ZrO2:La (Pca2₁, 6.25% cation-site substitution, 1.56% of O sites vacant for charge balance) ((111) epitaxial film, -2% biaxial strain, alloy modeled by one Zr30La2O63 SQS, polarization reversal of 32 formula units along the lowest path found without constraints) was studied in GGA-PBEsol (remark: not checked against measurements), where its switching barrier equals 26.1 meV per formula unit.
Pt on Al's site in GaAlSb2 (P-4m2) (an ordered alloy) was studied in HSE (remark: a charge may not be stable), where its highest stable charge equals 1 e and its lowest stable charge equals -2 e.
Within r²SCAN, an O atom (bonded to 1 In and 2 Ga; 3.19 Å from the defect) at interstitial H (charge -1; as H on metal; nearest metals Ga at 1.7 Å, In at 1.8 Å, Ga at 2.7 Å, In at 3.1 Å and Ga at 3.3 Å) in amorphous InGaO_x (In/Ga = 1/1) (remark: not checked against measurements; a learned potential made the glass; usually not the lowest form at this charge; includes a lasting rearrangement of the glass; without the cell's charged background, about 0.2 eV higher per unit of positive charge; with the core hole its sign may differ) is found to have an initial-state O 1s binding-energy shift (relative to its element's mean in the defect-free film) of 0.17 eV and an initial-state O 1s binding-energy shift (relative to the same atom without the defect) of 0.36 eV.
Within ωB97M-V//r2SCAN+rVV10, the reaction Pb(py)* + pyridine(g) → Pb(py)2* (py = pyridine) at a top Pb atom (originally bonded to 7 F) on β-PbF2(111) surface (periodic surface cell, 1.35 nm² in area) (remark: not checked against measurements; a state may be metastable; crowded by its periodic images) is found to have a reaction energy of the ligand's uptake of -0.80 eV.